DFT results

Crystal; Space group; System; Functional; Remark; a_iso(²⁷Al) [MHz]; Axial part b of the aluminum-27 hyperfine interaction (A∥ = A_iso + 2b) [MHz]
alpha-aluminium oxide; R-3c, No. 167; Zr–H complex (Zr_Al–H_i), charge -2, spin 1, about C3 symmetry, nucleus: Al with 1 H at 1.61 Å and 6 O at 1.88 to 2.15 Å, 3.4 Å from the atom with the most spin; PBEsol on HSE06 geometries; "not a gapped ground state in this method; the isotropic part lacks core polarization"; -0.91; -0.01